First-principles data

rev-vdW-DF2 gives an isolated sheet of MoSeTe [P-3m1] (3 layers) (remark: doubtful) a CBM depth below vacuum of 4.62 eV.

HSE06@PBE gives an isolated sheet of ordered MoTe1.5S0.5 [Cm] (3 layers) (remark: doubtful) a CBM depth below vacuum of 3.34 eV.

PBEsol gives the (110) face of zinc blende MgSe (10.5 Å film) a CBM depth below vacuum of 3.53 eV.

r2SCAN predicts that the (010) face of ordered In0.5Al0.5N [Cm] (8.3 Å film) has a CBM depth below vacuum of 4.04 eV.

LDA predicts that an isolated sheet of Bi4Sb2Te9 [C2/m] (1 layer) has a CBM depth below vacuum of 4.55 eV.

LDA gives a (110) film of SiS2 (about 10 Å thick) a CBM depth below vacuum of 4.17 eV.

PBEsol gives the (010) face of BiTlCl4 [Cmmm] (10.1 Å film) a CBM depth below vacuum of 4.64 eV.

r²SCAN+D3(BJ) gives the (0001) surface of Te [P3121] (6.0 Å film) a CBM depth below vacuum of 5.51 eV. In the lab, Te (hexagonal, P3121) shows an electron affinity of 4.44 eV.

PBE predicts that the (11-20) face of AlZnScO4 [R3m] (6.4 Å film) has a CBM depth below vacuum of 2.48 eV.

LDA predicts that the (010) face of PbCl2-type SrF2 (7.5 Å film) has a CBM depth below vacuum of 1.47 eV.

PBEsol predicts that a (110)-oriented slab of GaP (about 10 Å thick) has a CBM depth below vacuum of 4.47 eV.

HSEsol predicts that a sheet of SnGeF4 [P21] (2 layers) has a CBM depth below vacuum of 2.31 eV.

HSE03 predicts that a neutral aluminum-on-selenium antisite (AlSe) in a sheet of ordered AlSe0.5S0.5 (36-atom cell) (remark: doubtful) has a CBM depth below vacuum of 4.68 eV.

HSE06@PBE gives the (001) face of B1 YN (9.7 Å film) a CBM depth below vacuum of 2.54 eV.

r2SCAN gives the (100) face of LaBC [I4mm] (8.0 Å film) a CBM depth below vacuum of 1.34 eV.

PBEsol gives the (11-20) face of ordered InP0.5Sb0.5 [R3m] (6.7 Å film) a CBM depth below vacuum of 4.44 eV.